At the r2SCAN+rVV10 level, Ta12FeOsRu2 (Cm) shows a mean atomic volume of 16.4 A^3/atom.

According to PET-OMat-S (machine-learned potential), ordered CrIn2Se3.5S0.5 (Cm) has a mean atomic volume of 25.6 A^3/atom.

At the PBEsol level, Pd3Se (Cmcm) shows a mean atomic volume of 15.9 A^3/atom.

According to r2SCAN+D3(BJ)-ATM, In6NP4As (R3) has a mean atomic volume of 23.8 A^3/atom.

At the EAM (force field) level, Au13Cu2 (P-1) shows a mean atomic volume of 16.0 A^3/atom.

At the r²SCAN level, CoSn4 (Ccce) shows a mean atomic volume of 22.6 A^3/atom.

At the PBEsol level, NbMoSi (Pnma) shows a mean atomic volume of 15.2 A^3/atom.

At the PBEsol level, CuIrS2 (P21/m) shows a mean atomic volume of 17.9 A^3/atom.